Simulation summary

compound & case & theory & remark & result \\
\hline
clean (100) facet of the cubic polymorph of TaN (distorted structure) & N atom (in C2H6N; bonded to 2 C, and to Ta of the surface) of reacted Sn(NMe2)4 (split into C6H18N3Sn (on Ta) and C2H6N (on Ta)), coverage 0.65 per nm² & r2SCAN+rVV10 & the thin slab distorts; the surface is metastable, as it has a lower form; other products may be lower & bond length N-C 1.45 Å; bond length N-Ta (to the surface) 2.03 Å; height above the adsorbate-free surface's top heavy atom 1.6 Å \\
monoclinic-phase HfO2(010) capacitor with Mo(110) electrodes and 5.6 excess O atoms per nm² & added Al atom (bonded to 5 O at 1.79 to 2.06 Å; 3.3 Å into the monoclinic HfO2(010) from the electrode's outer plane) at Al on Hf's site (3.3 Å into the monoclinic HfO2(010) from the electrode's outer plane) in a stack & PBEsol ΔSCF on r2SCAN geometries & atoms' shifts narrowly missed their lab check; one small model of the interface; atoms move off their sites; the oxide's binding energies are probably too high & core-level Al 2p binding energy (from the Fermi level, calibrated to one measured line) 74.74 eV \\